[r²SCAN] ZrTaNi6 [P-6m2]: dNN(Ni–Ni) = 2.44 Å, nearest-neighbour Ta–Ni distance = 2.58 Å, nearest-neighbour Zr–Ni distance = 2.58 Å
[r²SCAN+rVV10] RaSrMgP2 [Cmc21]: nearest-neighbour Mg–P distance = 2.61 Å, nearest-neighbour Sr–P distance = 2.99 Å, nearest-neighbour Ra–P distance = 3.26 Å
[r²SCAN] YSc₃Hf₂N₆ [C2/m]: nearest-neighbour Sc–N distance = 2.21 Å, nearest-neighbour Hf–N distance = 2.24 Å, nearest-neighbour Y–N distance = 2.35 Å
[r²SCAN] BaSnO₃ [C2/c]: nearest-neighbour Sn–O distance = 1.99 Å, nearest-neighbour Ba–O distance = 2.53 Å
[r²SCAN+rVV10] Dy6FeSb2 [P-62m]: nearest-neighbour Dy–Fe distance = 2.83 Å, nearest-neighbour Dy–Sb distance = 3.19 Å
[r²SCAN+rVV10] RbAgPaTe₃ [P2₁/m]: nearest-neighbour Ag–Te distance = 2.85 Å, nearest-neighbour Pa–Te distance = 3.01 Å, nearest-neighbour Rb–Te distance = 3.64 Å
[r²SCAN] La2MgIr2 [P4/mbm]: nearest-neighbour La–Ir distance = 2.88 Å, nearest-neighbour Mg–Ir distance = 2.97 Å
[r²SCAN] Mn₂Pt₅In [Pbam]: nearest-neighbour Mn–Pt distance = 2.69 Å, nearest-neighbour Pt–In distance = 2.74 Å
[r²SCAN] CaNbNi₁₀ [Pmmm]: dNN(Ni–Ni) = 2.30 Å, nearest-neighbour Nb–Ni distance = 2.60 Å, nearest-neighbour Ca–Ni distance = 2.80 Å
[r²SCAN+rVV10] Ca3Sb4 [Fdd2]: dNN(Sb–Sb) = 2.92 Å, nearest-neighbour Ca–Sb distance = 3.18 Å
[r²SCAN] YRu2RhGa4 [R-3m]: nearest-neighbour Rh–Ga distance = 2.51 Å, nearest-neighbour Ru–Ga distance = 2.52 Å, nearest-neighbour Y–Ga distance = 2.97 Å
[r²SCAN] Ti2CrIr2CuAl2 [P-4m2]: nearest-neighbour Cu–Al distance = 2.60 Å, nearest-neighbour Ir–Al distance = 2.60 Å, nearest-neighbour Ti–Ir distance = 2.62 Å, nearest-neighbour Ti–Cr distance = 2.64 Å
[r²SCAN+rVV10] K₃Sc₂InTe₆ [C2/m]: nearest-neighbour Sc–Te distance = 2.96 Å, nearest-neighbour In–Te distance = 2.99 Å, nearest-neighbour K–Te distance = 3.45 Å
[r²SCAN] CoNi3Ir2 [Fddd]: nearest-neighbour Ni–Ir distance = 2.53 Å, nearest-neighbour Co–Ir distance = 2.56 Å
[r²SCAN] Mn₂Au₃Al [Cmmm]: nearest-neighbour Au–Al distance = 2.71 Å, nearest-neighbour Mn–Au distance = 2.76 Å
[r²SCAN+rVV10] K₂MnZr₂Se₆ [C2/m]: nearest-neighbour Zr–Se distance = 2.69 Å, nearest-neighbour Mn–Se distance = 2.72 Å, nearest-neighbour K–Se distance = 3.24 Å
[r²SCAN] Zr₅FeSb₃ [P6₃/mcm]: nearest-neighbour Zr–Fe distance = 2.69 Å, dNN(Zr–Zr) = 2.90 Å, nearest-neighbour Zr–Sb distance = 2.95 Å
[r²SCAN+U] NaV(HPO4)2 [C2/c]: nearest-neighbour H–O distance = 0.99 Å, nearest-neighbour P–O distance = 1.52 Å, nearest-neighbour V–O distance = 1.96 Å, nearest-neighbour Na–O distance = 2.38 Å
[r²SCAN] AgAu5Zn6 [Cmmm]: nearest-neighbour Au–Zn distance = 2.68 Å, nearest-neighbour Ag–Zn distance = 2.74 Å
[r²SCAN+rVV10] C₁₅H₁₉IN₂O₂S [P1̄]: nearest-neighbour H–N distance = 1.03 Å, nearest-neighbour C–H distance = 1.08 Å, nearest-neighbour C–N distance = 1.35 Å, dNN(C–C) = 1.38 Å, nearest-neighbour O–S distance = 1.43 Å, nearest-neighbour H–I distance = 2.57 Å
[r²SCAN+rVV10] Rb₂NaScBr₆ [I4/m]: nearest-neighbour Sc–Br distance = 2.63 Å, nearest-neighbour Na–Br distance = 2.84 Å, nearest-neighbour Rb–Br distance = 3.48 Å
[r²SCAN] LaInB₁₂ [Fm3̄m]: dNN(B–B) = 1.71 Å, nearest-neighbour In–B distance = 3.09 Å, nearest-neighbour La–B distance = 3.09 Å
[r²SCAN] Mg₂Cu₃In₃ [P6₃/mcm]: nearest-neighbour Cu–In distance = 2.61 Å, nearest-neighbour Mg–Cu distance = 2.81 Å
[r²SCAN] Au₃Sn [I4/mmm]: dNN(Au–Au) = 2.98 Å, nearest-neighbour Au–Sn distance = 2.98 Å
[r²SCAN] Mg₂ZrRh₃ [P3̄m1]: nearest-neighbour Zr–Rh distance = 2.64 Å, nearest-neighbour Mg–Rh distance = 2.65 Å
[r²SCAN] PaS₂ [P6̄2m]: nearest-neighbour Pa–S distance = 2.77 Å
[r²SCAN] Mg₂MoB₆ [P6/mmm]: dNN(B–B) = 1.74 Å, nearest-neighbour Mo–B distance = 2.42 Å, nearest-neighbour Mg–B distance = 2.44 Å
[r²SCAN] Ga₂SnF₈ [P3̄m1]: nearest-neighbour Ga–F distance = 1.80 Å, nearest-neighbour Sn–F distance = 2.39 Å
[r²SCAN+rVV10] BiSbOSe₂ [P4/nmm]: nearest-neighbour Bi–O distance = 2.35 Å, nearest-neighbour Sb–Se distance = 2.54 Å
[r²SCAN] Ni₉Rh₂Cu [P4/mmm]: nearest-neighbour Ni–Cu distance = 2.48 Å, dNN(Ni–Ni) = 2.48 Å, nearest-neighbour Ni–Rh distance = 2.51 Å
[r²SCAN+U] Li₄Mn₃SnO₈ [C2/m]: nearest-neighbour Mn–O distance = 1.96 Å, nearest-neighbour Sn–O distance = 2.04 Å, nearest-neighbour Li–O distance = 2.06 Å
[r²SCAN] SrGeN2 [P21/c]: nearest-neighbour Ge–N distance = 1.83 Å, nearest-neighbour Sr–N distance = 2.52 Å